At the rev-vdW-DF2 level, ML MoS$_2$ atop polar ML CuBiP$_2$S$_6$ (2×2 on 1×1 cells, the polar layer strained to fit, the polar layer's dipole away from MoS2, which lies on its side without the Cu) (remark: not checked against measurements; this method probably binds layers somewhat too strongly) shows an interlayer binding energy of 16.94 meV Å⁻².
According to rev-vdW-DF2, a bilayer of GaSe-type GaInTe2 (Te-In-Ga-Te from the bottom) on GaSe-type GaInTe2 (Te-Ga-In-Te from the bottom) sliding from AbbA BccB to AbbA CaaC stacking (sites lettered from the bottom, anions in capitals) (remark: not checked against measurements; sensitive to the choice of valence shells) has an interlayer binding energy of 15.92 meV Å⁻², an E$_{barrier}$ for interlayer sliding of 21.32 meV per unit cell, a barrier height per unit area along the sliding path of 1.393 meV Å⁻² and an interlayer shear strength of 292 MPa.
According to optB86b-vdW, a vertical heterostructure of bottom MoS$_2$ (AbA), middle WS$_2$ (BaB) and top WS$_2$ (AcA) monolayers (sites lettered from the bottom, anions in capitals, strained to a common lattice) (remark: not checked against measurements; this method probably binds layers somewhat too strongly) has an interlayer binding energy E$_b$ per interface of 25.11 meV Å⁻².
At the optB86b-vdW level, a bilayer of GaSe-type GaInS2 (S-In-Ga-S from the bottom) on ZrS2 sliding from AbC AccA to AbC BaaB stacking (sites lettered from the bottom, anions in capitals, strained to a common lattice) (remark: not checked against measurements; this method probably binds layers somewhat too strongly) shows an interlayer binding energy (in AbC AccA stacking) of 20.52 meV/Å², an E$_{barrier}$ for interlayer sliding out of AbC AccA stacking of 20.32 meV per unit cell, an interlayer sliding barrier per unit area leaving AbC AccA stacking of 1.725 meV Å⁻² and an activation energy for interlayer sliding from AbC BaaB stacking of 6.70 meV per unit cell.
At the optB86b-vdW level, a bilayer of SnSSe (Se-Sn-S from the bottom) on HfSe2 sliding from AbC AcB to AbC BaC stacking (sites lettered from the bottom, anions in capitals, strained to a common lattice) (remark: not checked against measurements; sensitive to the choice of valence shells) shows an interlayer binding energy per area in AbC AcB stacking of 21.39 meV Å⁻², an energy barrier for layer sliding, leaving AbC AcB stacking of 21.99 meV per unit cell, an areal energy barrier to sliding, leaving the AbC AcB stacking configuration of 1.816 meV Å⁻², an energy barrier for layer sliding, leaving AbC BaC stacking of 7.64 meV per unit cell and a maximum lateral shear stress between the layers, starting from AbC AcB stacking of 379 MPa.
According to optB86b-vdW, a 5-layer stack of BN in Ab Ba Ab Ba Ab stacking (sites lettered from the bottom, anions in capitals) (remark: not checked against measurements; this method probably binds layers somewhat too strongly) has an interlayer binding energy E$_b$ per interface of 25.38 meV Å⁻².
At the r²SCAN+rVV10 level, monolayer PtSe2 on a polar monolayer of CuBiP2Se6 (√3×√3 on 1×1 cells, rotated by 30°, the polar layer strained to fit, the polar layer's dipole away from PtSe2, which lies on its side without the Cu) (remark: not checked against measurements) shows an interlayer binding energy of 17.95 meV Å⁻², a distance from the top atomic plane of the lower layer to the bottom atomic plane of the upper layer of 3.190 Å, a ΔV (vacuum above minus vacuum below) of -0.405 V and a transferred electron density Δn from the polar layer to PtSe$_2$ of 3.03 ×10¹² cm⁻².
At the optB86b-vdW level, a parallel bilayer of GaSe-type AlSe on SnS2 sliding from AbC AbbA to AbC BccB stacking (sites lettered from the bottom, anions in capitals, strained to a common lattice) (remark: not checked against measurements; sensitive to the choice of valence shells) shows an interlayer binding energy (in AbC AbbA stacking) of 19.69 meV/Å², an E$_{barrier}$ for interlayer sliding out of AbC AbbA stacking of 17.40 meV per unit cell, a ΔE/A for sliding out of AbC AbbA stacking of 1.460 meV Å⁻², an interlayer sliding barrier for sliding away from AbC BccB stacking of 14.56 meV per unit cell and a peak interlayer shear stress (out of AbC AbbA stacking) of 339 MPa.
At the optB86b-vdW level, 4L-WSe$_2$ (AbA/CaC/AcA/CaC) (sites lettered from the bottom, anions in capitals) (remark: not checked against measurements; sensitive to the choice of valence shells) shows an interlayer binding energy E$_b$ per interface of 25.19 meV Å⁻².
At the r²SCAN+rVV10 level, a 5-layer stack of InSe in AbbA BccB CaaC AbbA CaaC stacking (sites lettered from the bottom, anions in capitals) (remark: not checked against measurements) shows an interlayer binding energy E$_b$ per interface of 14.89 meV Å⁻², a change in electrostatic potential from the bottom vacuum to the top vacuum of -0.8 mV and a vertical electric polarisation P_2D (upwards taken as positive) of -0.007 pC/m.
At the rev-vdW-DF2 level, a heterostructure of monolayer WS$_2$ on polar monolayer α-In$_2$Se$_3$ (√7×√7 on 2×2 cells, rotated by 19°, the polar layer strained to fit, the polar layer's dipole towards WS2, which lies on its fourfold side) (remark: not checked against measurements; sensitive to the choice of valence shells) shows an interlayer binding energy of 14.67 meV Å⁻² and a distance from the top atomic plane of the lower layer to the bottom atomic plane of the upper layer of 3.310 Å.
According to optB86b-vdW, a 5-layer MoS$_2$ slab with layer sequence AbA, CaC, BcB, CaC, AcA, listed from the bottom (sites lettered from the bottom, anions in capitals) (remark: not checked against measurements; this method probably binds layers somewhat too strongly) has an interlayer binding energy E$_b$ per interface of 25.26 meV Å⁻².
According to DFT-LDA, a bilayer of H-WSeTe (Se-W-Te from the bottom) on H-WSeTe (Te-W-Se from the bottom) sliding from AbA BaB to AbA CbC stacking (sites lettered from the bottom, anions in capitals) (remark: not checked against measurements; the LDA lacks long-range dispersion) has a layer-layer binding energy in the AbA BaB registry of 13.75 meV Å⁻².
According to optB86b-vdW, a bilayer of H-MoSeTe (Se-Mo-Te from the bottom) sliding from AbA BaB to AbA CbC stacking (sites lettered from the bottom, anions in capitals) (remark: not checked against measurements; sensitive to the choice of valence shells) has a layer-layer binding energy in the AbA BaB registry of 26.06 meV Å⁻², an E$_{barrier}$ for sliding from AbA BaB of 34.65 meV per unit cell, a sliding barrier per unit area E$_b$/A from AbA BaB stacking of 3.450 meV Å⁻², a sliding barrier ΔE from the AbA CbC state of 4.04 meV per unit cell and a peak interfacial shear stress for layers sliding out of the AbA BaB configuration of 681 MPa.
According to optB86b-vdW, a heterostructure of monolayer MoS$_2$ on polar monolayer α-In$_2$Se$_3$ (√7×√7 on 2×2 cells, rotated by 19°, the polar layer strained to fit, the polar layer's dipole towards MoS2, which lies on its fourfold side) (remark: not checked against measurements; sensitive to the choice of valence shells) has an interlayer binding energy of 17.58 meV Å⁻² and a distance from the top atomic plane of the lower layer to the bottom atomic plane of the upper layer of 3.300 Å.